Computed values

rev-vdW-DF2 run on AlCpI2 adsorbed on Al/Ni-terminated NiAl(110) (remark: some starts fell apart, so it may be short-lived) finished: d_max(Al-I) within the adsorbate = 2.79 Å